DFT results

compound, method, remark, Ta-N distance in the transition state (breaking bond) [Å], net Bader charge on the adsorbate in the transition state [e], zero-point correction to the forward barrier [eV]
reaction TaCpN* → Ta(Cp)* + N* on N-terminated ε-TaN(10-11), rev-vdW-DF2, the saddle has no imaginary mode on a rigid slab, 3.50, -0.62, -0.03